Simulation summary

Compound, Case, Functional, Remark, "Energy of the most stable bound state found, relative to the separated reactants [eV]", Reaction energy from the most stable bound state found to the separated products [eV]
"fluorinated wz-ZnO(101̄0), 11.9 F nm⁻²", "ligand transfer F* + Sn(CH3)4 → CH3* + SnF(CH3)3, which hands CH3 to a top Zn atom (originally bonded to 4 F and 1 O), surface area of 1.34 nm² per cell", rev-vdW-DF2//r2SCAN+rVV10, "not checked against measurements; the surface is metastable, as it has a lower form", -0.63, 1.02
(010) surface of YF₃, "ligand transfer F* + TiCl4 → Cl* + TiFCl3, which hands Cl to a top Y atom (originally bonded to 8 F), surface area of 1.66 nm² per cell", r2SCAN+rVV10, not checked against measurements, -1.34, 1.25